Relaxed structures from a DFT study of N at the coincidence interface of Rh(111) with N-terminated WC-type TaN(0001)

They can include metastable forms and reference structures, such as a clean host or a free molecule. Learned potentials proposed many of the starting structures, and made any amorphous part.

A periodic cell (N53Rh95Ta39), relaxed in r2SCAN with the first 42 atoms held:
187
Lattice="10.7495 0 0 -5.3747 9.3093 0 -5.3747 3.1031 22.7178" pbc="T T T"
Ta 5.364 3.093 19.242
Ta -2.479 3.802 19.221
Ta 3.282 5.258 19.212
Ta -4.564 5.951 19.209
Ta -1.654 6.655 19.212
Ta 1.223 7.398 19.221
Ta -6.622 8.13 19.209
Ta -3.706 8.823 19.209
Ta -0.821 9.541 19.242
Ta -8.687 10.27 19.242
Ta -5.771 10.991 19.212
Ta -2.888 11.704 19.221
Ta 0.41 4.532 19.253
N -2.947 5.473 20.343
N 2.905 6.968 20.343
N -4.964 7.635 20.312
N -4.101 10.463 20.343
N -0.821 3.292 20.441
N 2.099 4.085 20.441
N -5.826 4.811 20.35
N -0.047 6.218 20.441
N -2.087 8.3 20.35
N 0.832 9.041 20.45
N -6.979 9.793 20.35
N -1.27 11.221 20.45
N -9.081 11.952 20.45
Rh 0.444 7.637 22.11
Rh -7.671 12.317 22.11
Rh -2.291 12.259 22.11
Rh 1.814 5.198 22.228
Rh -6.22 5.251 22.236
Rh -3.533 5.37 22.234
Rh -0.868 5.414 22.228
Rh -7.641 7.527 22.234
Rh -2.272 7.739 22.236
Rh -9.038 9.901 22.182
Rh -6.401 9.914 22.236
Rh -3.719 10.006 22.234
Rh -0.965 10.03 22.182
Rh -10.265 12.283 22.182
Rh -5.089 12.293 22.228
Rh -4.964 7.635 22.28
Rh 0.442 1.449 1.691
Rh 5.783 1.448 1.69
Rh 8.49 1.435 1.684
Rh 3.116 1.467 1.675
Rh -0.924 3.764 1.703
Rh 1.759 3.794 1.701
Rh 4.443 3.803 1.679
Rh 7.13 3.752 1.672
Rh -2.301 6.079 1.689
Rh 0.388 6.099 1.701
Rh 3.078 6.134 1.687
Rh 5.768 6.096 1.658
Rh -3.609 8.428 1.663
Rh -0.961 8.422 1.682
Rh 1.727 8.44 1.672
Rh 4.437 8.451 1.657
Rh -0.944 0.684 3.864
Rh 1.749 0.688 3.872
Rh 4.442 0.694 3.865
Rh 7.122 0.688 3.863
Rh -2.287 3.01 3.874
Rh 0.406 3.013 3.881
Rh 3.103 3.015 3.865
Rh 5.789 3.014 3.859
Rh -3.626 5.342 3.87
Rh -0.943 5.342 3.882
Rh 4.448 5.347 3.855
Rh 1.75 5.353 3.879
Rh -4.969 7.674 3.859
Rh -2.278 7.676 3.872
Rh 0.409 7.68 3.872
Rh 3.097 7.677 3.864
Rh 3.087 4.586 6.025
Rh -3.631 6.908 6.046
Rh -0.944 6.908 6.05
Rh 4.434 6.915 6.046
Rh 1.762 2.249 6.053
Rh 4.431 2.247 6.071
Rh -0.94 2.257 6.064
Rh 7.117 2.257 6.086
Rh -2.289 4.574 6.068
Rh 0.406 4.583 6.07
Rh 5.772 4.588 6.059
Rh 1.742 6.914 6.074
Rh -4.97 9.247 6.054
Rh -2.277 9.228 6.06
Rh 0.405 9.238 6.078
Rh 3.087 9.246 6.07
Rh 4.475 3.763 8.239
Rh -2.271 6.186 8.242
Rh 5.811 6.165 8.233
Rh -3.637 8.488 8.234
Rh 4.429 8.467 8.242
Rh 0.36 1.502 8.253
Rh 3.067 1.454 8.266
Rh 5.776 1.485 8.268
Rh 8.441 1.508 8.272
Rh 1.646 3.79 8.26
Rh 7.114 3.839 8.281
Rh -0.988 3.863 8.279
Rh 0.391 6.187 8.255
Rh 3.069 6.184 8.263
Rh -0.921 8.499 8.273
Rh 1.756 8.485 8.276
N 3.091 4.548 9.361
Rh -3.56 5.446 10.438
Rh -0.855 5.518 10.423
Rh -4.96 7.701 10.381
Rh -2.274 7.788 10.409
Rh -6.37 10.019 10.437
Rh -3.717 10.059 10.415
Rh 5.85 3.026 10.511
Rh -2.3 3.135 10.531
Rh 0.263 3.089 10.481
Rh 4.506 5.347 10.517
Rh 0.491 7.717 10.502
Rh 3.127 7.682 10.456
Rh 1.74 9.999 10.48
Rh -0.976 10.089 10.502
Rh 2.938 3.051 10.65
N 4.125 1.875 12.225
N 7.042 2.609 12.202
N -0.817 3.257 12.229
N -0.027 6.161 12.202
N 0.828 9.027 12.192
N 2.105 3.981 12.272
N 4.967 4.788 12.326
N -2.937 5.461 12.316
N 2.912 6.907 12.27
N -4.959 7.621 12.348
N -2.101 8.287 12.31
N -6.982 9.764 12.302
N -4.093 10.426 12.331
Ta 5.378 3.068 13.432
Ta -2.476 3.774 13.435
Ta 0.42 4.5 13.385
Ta 3.285 5.218 13.428
Ta -1.637 6.627 13.428
Ta 1.23 7.364 13.403
Ta -6.633 8.096 13.438
Ta -0.812 9.509 13.415
Ta 2.065 10.239 13.416
Ta 2.495 2.363 13.46
Ta -4.551 5.93 13.464
Ta -3.707 8.794 13.464
Ta -5.77 10.96 13.451
N -3.72 2.596 14.908
N -0.82 3.316 14.915
N 2.066 4.04 14.929
N 4.96 4.743 14.934
N -2.89 5.448 14.932
N -0.001 6.173 14.905
N 2.876 6.905 14.918
N -4.965 7.616 14.943
N -2.054 8.329 14.929
N 0.821 9.049 14.901
N -7.038 9.771 14.927
N -4.121 10.485 14.944
N -1.225 11.197 14.918
Ta 2.486 2.372 16.338
Ta 5.376 3.082 16.334
Ta -2.478 3.795 16.33
Ta 0.414 4.516 16.327
Ta 3.302 5.236 16.326
Ta -4.55 5.943 16.332
Ta -1.651 6.657 16.324
Ta 1.234 7.382 16.319
Ta -6.622 8.101 16.325
Ta -3.714 8.813 16.333
Ta -0.823 9.529 16.329
Ta 2.064 10.245 16.328
Ta -5.785 10.965 16.331
N -0.818 3.33 17.742
N 2.061 4.056 17.742
N 4.952 4.755 17.731
N -2.896 5.457 17.723
N -0.005 6.185 17.739
N 2.875 6.922 17.72
N -4.964 7.626 17.717
N -2.057 8.337 17.729
N 0.82 9.059 17.75
N -7.034 9.782 17.729
N -4.117 10.496 17.726
N -3.721 2.605 17.753
N -1.234 11.209 17.755

A slab (N53Rh95Ta39), relaxed in r2SCAN with the first 42 atoms held:
187
Lattice="10.7495 0 0 -5.3747 9.3093 0 0 0 33.78" pbc="T T F"
Ta 4.554 0.231 13.391
Ta 7.436 0.96 13.391
Ta -0.397 1.681 13.361
Ta 2.486 2.393 13.37
Ta 5.363 3.092 13.391
Ta 8.27 3.801 13.37
Ta 0.41 4.53 13.402
Ta 3.281 5.257 13.361
Ta 6.184 5.95 13.358
Ta -1.655 6.654 13.361
Ta 1.222 7.397 13.37
Ta 4.126 8.129 13.358
Ta -3.707 8.822 13.358
N 9.144 0.483 14.499
N 1.273 1.152 14.492
N 4.922 4.809 14.499
N -2.947 5.472 14.492
N 2.904 6.967 14.492
N 5.784 7.633 14.461
N -2.088 8.299 14.499
N 4.104 1.91 14.599
N 7.043 2.641 14.599
N -0.821 3.291 14.59
N 2.099 4.084 14.59
N -0.048 6.216 14.59
N 0.832 9.04 14.599
Rh 7.085 0.591 16.331
Rh 4.41 0.719 16.331
Rh 3.083 2.949 16.259
Rh 5.859 2.972 16.331
Rh 8.452 3.007 16.259
Rh 0.443 7.636 16.259
Rh 9.723 0.604 16.385
Rh 1.655 0.696 16.383
Rh 0.285 2.982 16.377
Rh 1.813 5.197 16.377
Rh 4.528 5.25 16.385
Rh -0.869 5.412 16.377
Rh 7.215 5.369 16.383
Rh 3.107 7.526 16.383
Rh 5.784 7.633 16.429
Rh -2.273 7.738 16.385
N 9.09 0.481 6.506
N 1.235 1.196 6.505
N 4.129 1.912 6.512
N 7.023 2.629 6.512
N -0.832 3.346 6.51
N 2.061 4.061 6.51
N 4.956 4.776 6.506
N -2.9 5.493 6.505
N -0.005 6.209 6.51
N 2.889 6.925 6.505
N 5.783 7.641 6.499
N -2.072 8.358 6.506
N 0.822 9.074 6.512
Ta 4.544 0.235 7.522
Ta 7.437 0.954 7.522
Ta -0.419 1.67 7.516
Ta 2.474 2.383 7.52
Ta 5.368 3.099 7.522
Ta 8.264 3.819 7.52
Ta 0.408 4.532 7.526
Ta 3.301 5.247 7.517
Ta 6.196 5.965 7.511
Ta -1.657 6.68 7.517
Ta 1.237 7.396 7.52
Ta 4.129 8.114 7.511
Ta -3.725 8.829 7.511
N 9.09 0.477 9.094
N 1.241 1.191 9.093
N 4.134 1.904 9.101
N 7.023 2.618 9.101
N -0.828 3.338 9.1
N 2.061 4.053 9.1
N 4.954 4.764 9.094
N -2.897 5.48 9.093
N -0.003 6.197 9.1
N 2.886 6.918 9.093
N 5.785 7.633 9.087
N -2.065 8.348 9.094
N 0.822 9.067 9.101
Ta 4.545 0.234 10.485
Ta 7.437 0.95 10.485
Ta -0.413 1.668 10.476
Ta 2.48 2.384 10.48
Ta 5.371 3.097 10.485
Ta 8.266 3.811 10.48
Ta 0.41 4.53 10.49
Ta 3.3 5.248 10.476
Ta 6.196 5.959 10.468
Ta -1.657 6.674 10.476
Ta 1.233 7.396 10.48
Ta 4.128 8.114 10.468
Ta -3.721 8.827 10.468
N 9.09 0.48 11.883
N 1.254 1.194 11.875
N 4.136 1.909 11.909
N 7.026 2.614 11.909
N -0.822 3.335 11.899
N 2.061 4.061 11.899
N 4.952 4.764 11.883
N -2.901 5.467 11.876
N -0.01 6.194 11.899
N 2.876 6.93 11.875
N 5.785 7.633 11.864
N -2.064 8.347 11.883
N 0.817 9.068 11.909
Rh 1.728 2.214 18.543
Rh 4.438 2.22 18.528
Rh 7.141 2.201 18.539
Rh -2.256 4.552 18.544
Rh 1.761 6.834 18.542
Rh -0.925 6.885 18.549
Rh 0.402 9.178 18.527
Rh -0.958 2.201 18.553
Rh 0.411 4.533 18.563
Rh 3.116 4.514 18.552
Rh 5.816 4.529 18.559
Rh 4.452 6.845 18.57
Rh -3.613 6.878 18.57
Rh -4.981 9.183 18.572
Rh -2.289 9.216 18.556
Rh 3.08 9.163 18.559
Rh 0.41 1.434 20.742
Rh 3.099 1.433 20.739
Rh 5.783 1.43 20.737
Rh 8.472 1.435 20.741
Rh -0.935 3.764 20.736
Rh 1.753 3.753 20.735
Rh 4.44 3.751 20.733
Rh 7.126 3.758 20.744
Rh -2.27 6.089 20.737
Rh 0.42 6.086 20.733
Rh 3.099 6.08 20.742
Rh -0.924 8.417 20.729
Rh 1.754 8.415 20.74
Rh 5.786 6.082 20.752
Rh -3.619 8.42 20.753
Rh 4.44 8.411 20.754
Rh 4.447 0.657 22.936
Rh 7.132 0.656 22.948
Rh 9.812 0.662 22.93
Rh 0.417 2.987 22.949
Rh 3.099 2.986 22.942
Rh 5.784 2.988 22.95
Rh 8.478 2.98 22.948
Rh -0.938 5.305 22.946
Rh 1.753 5.313 22.95
Rh 4.444 5.316 22.942
Rh 7.14 5.307 22.939
Rh -2.279 7.641 22.908
Rh 0.41 7.647 22.941
Rh 3.098 7.635 22.944
Rh 1.75 0.656 22.953
Rh 5.789 7.646 22.955
Rh -0.928 2.199 25.118
Rh 1.754 2.206 25.138
Rh 4.44 2.203 25.114
Rh 7.135 2.205 25.123
Rh -2.282 4.507 25.119
Rh 0.408 4.538 25.136
Rh 3.099 4.539 25.118
Rh 5.793 4.543 25.113
Rh -0.902 6.847 25.117
Rh 1.751 6.87 25.135
Rh 4.445 6.873 25.136
Rh 0.43 9.212 25.119
Rh 3.108 9.194 25.116
Rh -3.663 6.875 25.157
Rh -4.971 9.199 25.154
Rh -2.307 9.227 25.156
N -2.207 7.604 26.391
Rh 8.486 1.432 27.276
Rh 0.403 1.454 27.264
Rh 3.124 1.521 27.287
Rh 5.792 1.454 27.278
Rh -0.914 3.749 27.285
Rh 1.754 3.758 27.29
Rh 4.445 3.764 27.28
Rh 7.122 3.751 27.279
Rh 5.73 6.03 27.284
Rh 0.469 6.058 27.316
Rh 3.106 6.095 27.288
Rh 1.778 8.409 27.285
Rh 4.423 8.417 27.264
Rh -2.286 5.963 27.422
Rh -0.825 8.494 27.42
